Computed values

tantalum substituting for aluminum at the 180-degree domain wall on (21-30) in wurtzite AlN (IDB* model, kink interval 2½ cells, step mechanism: kink motion, charge: +2, wall area per defect: 82 Å²) was studied in LDA on r2SCAN+rVV10 geometries (remark: not checked against measurements), where its barrier for the same area of wall without the defect equals 0.976 eV.
strontium substituting for aluminum at the 180-degree domain wall on (10-10) in wurtzite AlN (zigzag inversion domain boundary (IDB*), charge state q = -1, one defect per 93 Å² of wall, planar wall motion) was studied in PBEsol on r2SCAN+rVV10 geometries (remark: not checked against measurements), where its barrier for the same area of wall without the defect equals 2.868 eV.
Within r2SCAN+rVV10, silicon substituting for aluminum at the 180-degree domain wall on (21-30) in wurtzite AlN (IDB*, 1 kink/2½ cells, kinks shift with the DW step, ε<sub>biaxial</sub> = -2% ⊥ polar axis, q = +1, 1 defect/81 Å² of DW) (remark: not checked against measurements) is found to have a barrier for the same area of wall without the defect of 1.251 eV.
Within LDA on r2SCAN+rVV10 geometries, Al in place of Hf paired with a vacancy of O at the 180° domain wall on (100) in polar orthorhombic (Pca21) HfO2 (with the tetragonal pattern kept and the polar layers in register, charge +1, defect at (0, 0, 0) and (0.25, -0.25, -0.25) of the non-polar parent's cell, 3-fold O site, one defect per 51 Å² of wall, wall moving with oxygen staying in its cation tetrahedron) (remark: not checked against measurements; depends on the cell's width) is found to have a barrier for the same area of wall without the defect of 0.316 eV.
Within r2SCAN on r2SCAN+rVV10 geometries, an O vacancy at the 180° domain wall on (010) in polar orthorhombic (Pca2₁) HfO<sub>2</sub> (with the tetragonal pattern kept and the polar layers in register, at -1% biaxial strain across the polar axis, charge +2, defect at (0.25, 0.75, 0.25) of the non-polar parent's cell, 3-fold O site, one defect per 53 Å² of wall, wall moving with oxygen staying in its cation tetrahedron) (remark: not checked against measurements) is found to have a barrier for the same area of wall without the defect of 0.235 eV.
Within r2SCAN+rVV10, Y in place of Hf paired with a vacancy of O at the 180° domain wall on (100) in polar orthorhombic (Pca21) Hf0.5Zr0.5O2 (with the tetragonal pattern reversed and the polar layers in register, cations ordered in planes that alternate along c, charge +1, defect at (0, 0, 0) and (-0.25, -0.25, 0.25) of the non-polar parent's cell, 3-fold O site, one defect per 51 Å² of wall, wall moving with oxygen crossing the cation plane) (remark: not checked against measurements) is found to have a barrier for the same area of wall without the defect of 0.112 eV.
La_Hf–V_O complex at the 180° (010) domain wall in orthorhombic Pca2_1 HfO<sub>2</sub> (tetragonal order retained and polar layers in registry across the DW, defect charge +1, sites (0, 0, 0) and (0.25, -0.25, -0.25) of the nonpolar reference cell, O site coordination 3, 1 pair/53 Å² of DW, DW propagation by intra-tetrahedral O displacement) was studied in LDA on r2SCAN+rVV10 geometries (remark: not checked against measurements), where its barrier for the same area of wall without the defect equals 0.191 eV.
a vacancy of Li at the 180° domain wall on (11-20) in R3c LiNbO3 (the Y wall, charge -1, defect at (0.25, 0.25, 0.25) of the non-polar parent's rhombohedral cell, one defect per 82 Å² of wall) was studied in HSE06 on r2SCAN+rVV10 geometries (remark: not checked against measurements), where its barrier for the same area of wall without the defect equals 0.219 eV.
Within HSE06 on r2SCAN+rVV10 geometries, tetragonal PbTiO<sub>3</sub> with Nb replacing Ti at the 180° domain wall on (100) (film lattice parameters a and b pinned to SrTiO<sub>3</sub>, defect charge +1, on site (0.5, 0.5, 0.5) of the non-polar prototype cell, one defect in every 145 Å² of wall plane, wall held planar throughout its motion) (remark: not checked against measurements; may not be converged with the cell's length) is found to have a barrier for the same area of wall without the defect of 0.934 eV.
Ce_Hf at the head-to-tail 90° (011) DW in o-HfO<sub>2</sub> (Pca21) (b↔c twin, twin operation (a,c,b), charge state 0, defect at (0, 0, 0) in the nonpolar parent cell, wall area 74 Å² per defect, O atoms remain in their cation tetrahedra during wall motion) was studied in PBEsol on r2SCAN+rVV10 geometries (remark: not checked against measurements), where its barrier for the same area of wall without the defect equals 0.079 eV.
Within r2SCAN on r2SCAN+rVV10 geometries, a nitrogen vacancy located in the (10-10) 180° domain wall of wurtzite-structure GaN (zigzag inversion domain boundary (IDB*), charge state q = +1, one defect per 99 Å² of wall, planar wall motion) (remark: not checked against measurements) is found to have a barrier for the same area of wall without the defect of 3.418 eV.
beryllium substituting for aluminum at the 180-degree domain wall on (11-20) in wurtzite AlN (armchair inversion domain wall, charge state q = -1, areal defect density 1/(107 Å²), flat-wall motion) was studied in r2SCAN on r2SCAN+rVV10 geometries (remark: not checked against measurements), where its barrier for the same area of wall without the defect equals 2.048 eV.